DFT results

Within r2SCAN, ScCu2Zn2Ga2 (space group C2/m, No. 12) is found to have an imaginary part of the interband dielectric function at 3 eV of 15 and an imaginary part of the interband dielectric function at 5 eV of 8.5.

Within r2SCAN, TaPt9In2 (space group P4/mmm, No. 123) is found to have an imaginary part of the interband dielectric function at 3 eV of 18 and an imaginary part of the interband dielectric function at 5 eV of 7.3.